Simulation summary

one K atom on free-standing monolayer h-BN with a 21.8° tilt boundary of pentagons and heptagons, with N-N bonds, where it lands from above by r2SCAN+rVV10 (remark: this method missed its lab check) => z (mid-plane of the sheet = 0) 3.07 Å
one Cs atom on free-standing monolayer 1H-WS2 with one S vacancy in the upper face, where it lands from above by r2SCAN+rVV10 (remark: this method missed its lab check) => z (mid-plane of the sheet = 0) 3.68 Å
lone Al atom on unsupported monolayer 1H-MoS2 with one S vacancy on the upper face, under 4% in-plane biaxial tension, at the first-order saddle point of the penetration path by r2SCAN+rVV10 => z (mid-plane of the sheet = 0) -0.84 Å, atoms-in-molecules (AIM) charge on Al 2.27 e, Hirshfeld spin moment of Al 0.04 Bohr magnetons, total magnetisation 1 Bohr magnetons, nearest-neighbour Al–S distance 2.12 Å, nearest-neighbour Al–Mo distance 2.51 Å
one copper atom on an unsupported GaSe monolayer with one selenium vacancy on the upper side, at the first-order saddle point of the penetration path by r2SCAN+rVV10 => z (mid-plane of the sheet = 0) -2.86 Å, atoms-in-molecules (AIM) charge on Cu 0.35 e, Hirshfeld spin moment of Cu 0.00 Bohr magnetons, total magnetisation 1 Bohr magnetons, nearest-neighbour Cu–Se distance 2.22 Å, nearest-neighbour Cu–Ga distance 2.42 Å